1. Al–O bond cleavage in Al(OH)F(H2O)-OAl(OH)2(H2O) (a cluster model of Al2O3) by H2O2 in aqueous solution with the reagent's O–O bond left intact, plus 3 explicit H2O, etchant conc. 1 M, route beginning with attachment of the incoming group to the metal: ωB97M-V/SMD//B3LYP-D4 (remark: this method missed its lab check; includes the metal's uptake of water; the metal may hold too few waters; forms with a further bridge, which can be much lower, were left out) ΔG of the product complex vs. separated reactants (25 °C) -1.0 kJ/mol
2. Si-Si bond cleavage in Si(SiH3)2(OH)-SiH3 (a cluster model of silicon) by OH⁻ in aqueous solution, associative pathway, 6 additional explicit waters, etchant concentration 1 mol/L: PBE0-D3(BJ)/SMD//B3LYP-D4 (remark: this method missed its lab check) ΔG of the product complex vs. separated reactants (25 °C) -74.0 kJ/mol
3. HF-induced Sn–O bond scission in SnF3-OSi(OH)3 (a cluster representing tin silicate) in water, plus 3 explicit H2O, etchant conc. 1 M, route beginning with attachment of the incoming group to the metal: LC-ωPBE-D3(BJ)/SMD//B3LYP-D4 (remark: this method missed its lab check; includes the metal's uptake of water; the metal may hold too few waters; forms with a further bridge, which can be much lower, were left out) ΔG of the product complex vs. separated reactants (25 °C) -121.5 kJ/mol
4. Si-O bond breaking by acid hydrolysis (H3O⁺, aqueous) in the SiH(GeH3)2-OH cluster model of SiGe, associative pathway, 3 additional explicit waters, etchant concentration 1 mol/L: r2SCAN-D4/SMD//B3LYP-D4 (remark: this method missed its lab check; a structure keeps a stray imaginary mode; probably too high, as the hydronium must stay beside the bond) ΔG of the product complex vs. separated reactants (25 °C) 24.9 kJ/mol